Calculated properties

At the HSE06 level, hexagonal ordered Si0.5Sn0.5 [No. 187] ((0001) biaxial strain, ε = -1%) shows a computed smallest direct gap of 0.862 eV.